Computed values

At the GLLB-SC level, ordered YTa0.5Nb0.5O4 (P2, No. 3) (pressure: 4 GPa) shows a directional harmonic mean hole mass ⟨1/m_h*⟩⁻¹ of 2.037 m0.
At the PBEsol level, ZrPb2GeN4 (Cm, No. 8) (ε_biax = -1% in the (100) plane) shows a directional harmonic mean hole mass ⟨1/m_h*⟩⁻¹ of 0.747 m0, an energy difference ΔE with respect to the unstrained lattice of 1.650 meV atom⁻¹ and a half-trace of the in-plane stress tensor (compression negative) of -1.498 GPa.
According to r2SCAN, ordered MgZr0.5Ti0.5O3 (Fm-3m, No. 225) (remark: doubtful) has a directional harmonic mean hole mass ⟨1/m_h*⟩⁻¹ of 1.503 m0.
According to AM05, SiO2 (C2/c, No. 15) (remark: doubtful) has a directional harmonic mean hole mass ⟨1/m_h*⟩⁻¹ of 2.117 m0.
According to rVV10, SiPS3 (Pc, No. 7) has a directional harmonic mean hole mass ⟨1/m_h*⟩⁻¹ of 1.324 m0.
According to PBEsol, rhombohedral In2O3 (uniaxial [0001] strain of +1.5%) (remark: doubtful) has a directional harmonic mean hole mass ⟨1/m_h*⟩⁻¹ of 1.611 m0.
At the vdW-DF2 level, ordered LaTa0.5Nb0.5O4 (P2, No. 3) shows a directional harmonic mean hole mass ⟨1/m_h*⟩⁻¹ of 1.991 m0.
According to PBEsol, Ruddlesden-Popper Sr2ZrO4 (I4/mmm) has a directional harmonic mean hole mass ⟨1/m_h*⟩⁻¹ of 1.472 m0.